Hf5TiN5 in C2/m, neutral N vacancy (site 3 of 3), 33-atom cell, from the pure elements
functional: PET-OMat-S (machine-learned potential)
formation energy: 3.35 eV

silver zinc aluminum sulfide AgZn$_{2}$AlS$_{4}$ in I$\bar{4}$2m, tetragonal
functional: DFT-LDA
electron effective mass: 0.18 m_e

Ga4BAs5 in R3m
functional: r2SCAN meta-GGA
lattice constant a: 3.896 Å
lattice constant c: 47.84 Å

Co3PdNi2 in P-6m2, (11-20) surface, 5.1 Å film
functional: DFT (PBEsol)
remark: doubtful
spin polarisation near the Fermi level: -80.09 %

Hf-Pt-Pb compound HfPt$_{2}$Pb in P4/mmm, tetragonal
functional: DFT (PBEsol)
density of states within about 0.4 eV of the Fermi level: 0.655 states/eV per atom

copper germanide Cu$_{5}$Ge in C2/m, monoclinic, (100) surface, 11.4 Å thick layer
functional: HSE06 hybrid DFT
remark: doubtful: it includes the strain energy of another functional's geometry
surface energy: 1.33 J/m2

Mg12In3Ga in P4/mmm, Au substituting for Mg (site 4 of 5), 1 in 48
functional: MS-B86bl
density of states within about 0.4 eV of the Fermi level: 0.373 states/eV per atom

Zr-Rh-Au compound Zr$_{2}$RhAu$_{6}$ in C2/m, monoclinic, (010) surface, 7.7 Å thick layer
functional: r2SCAN meta-GGA
density of states within about 0.2 eV of the Fermi level: 0.589 states/eV per atom